Computed values

constrained RPA (on PBEsol's bands without spin) predicts that NaCr2O4 (Cmcm) has a cRPA Hubbard U for the frontier d bands of 3.0 eV, an intra-atomic exchange parameter J_cRPA for the frontier d states of 0.42 eV and a U_cRPA/W for the frontier d states of 1.35. r2SCAN+D4 with independent particles and HSE06's gap, at 589 nm gives BiTeCl (P63mc) (gap: HSE06, wavelength: 589, thickness: 500) a refractive index at 589 nm of 3.46 and a birefringence at 589 nm of 0.545. r²SCAN predicts that U3CS (Cmcm) has a magnetization M of 0.00 μB/atom. r²SCAN predicts that thallium indium ditelluride (I-4m2) has a magnetization M of 0.00 μB/atom. r2SCAN+rVV10 predicts that orthorhombic copper germanium selenide (Imm2) has a shear elastic modulus of 29 GPa and a tensile modulus of 76 GPa. r²SCAN gives Sn₇Pd₃Sb₂ (P3m1) (without spin polarization) an atomic volume of 24.5 Å^3/atom. constrained RPA (on r2SCAN's bands without spin) predicts that CuAgCs₂F₅ (I4mm) (bands: r2scan) has a cRPA Hubbard U for the frontier d bands of 3.2 eV, a U_cRPA/W for the frontier d states of 4.69 and an interionic electron-transfer cost normalised to the hopping-induced spread of the orbitals of 4.29. HSE06 gives Mg4CdTe5 (R3m) a theoretical direct gap Eg^dir of 2.53 eV.